DFT results

At the r2SCAN molecular dynamics level, the recoil ejection of HfF from the surface of surface of amorphous HfO2, initially bare, with 0.8 HF per nm² added (kick along the outward normal to the group HfF as a whole, which has 5 Hf-O bonds to the surface and whose Hf lies 2.00 Å below the highest atom, 1.19 nm² cell at 0 K, one trajectory after a recoil of 27.29 eV, the departing fragment being the kicked atoms with any ligands that hung on them, less any that have broken away) (remark: a learned potential made the glass) shows a rise of the departing fragment (at 10.3 fs) of 0.53 Å, a rise of the departing fragment (at 20.8 fs) of 1.04 Å, a rise of the departing fragment (at 31.3 fs) of 1.51 Å, a rise of the departing fragment (at 44.8 fs) of 2.06 Å, a rise of the departing fragment (at 58.3 fs) of 2.53 Å and a rise of the departing fragment (at 73.3 fs) of 3.01 Å.